First-principles data

compound; symmetry; system; theory; quadrupole splitting (QS) at the Au site [mm/s]
Ti-Ni-Au-Al compound TiNiAuAl; F-43m; Mössbauer hyperfine parameters of 197Au; r2SCAN; 0.00
MnAgAuZn; F-43m; 197Au Mössbauer spectrum; r2SCAN; 0.00
SrCaAgAu; F-43m; 197Au Mössbauer spectrum; r2SCAN; 0.00
Li2AuSn; F-43m; 197Au Mössbauer spectrum; r2SCAN; 0.00
cubic antiperovskite AuCa3N; -; Mössbauer hyperfine parameters of 197Au; r2SCAN; 0.00